Q: What does DFT-PBEsol give for a 3-atom W cluster on chlorinated monoclinic HfO2(-111), with 2.3 terminal Cl and 6.9 bridging Cl per nm² (lowest form found, including any reaction with the surface) (remark: the same calculation in r2SCAN+rVV10 missed its lab check; may include a change of the surface itself; it reacts with the surface, and a lower structure may well be missing)?
A: The binding energy per atom against isolated adatoms (positive if bound) is 1.27 eV.

Task: estimate the rev-vdW-DF2 result for a 4-atom Mn cluster on α-cristobalite SiO2(101) with 4.9 single silanols per nm² (lowest form found, unreacted with the surface) (remark: the same calculation in r2SCAN+rVV10 missed its lab check; rests on an intact structure that is metastable against reacting with the surface; its magnetic state differs between methods).
Answer: binding energy per atom against isolated adatoms (positive if bound) 0.91 eV, energy to detach one atom as an isolated adatom 2.02 eV, binding energy per atom against free atoms (positive if bound) 1.29 eV and energy to split into adsorbed clusters of 2 and 2 atoms 2.55 eV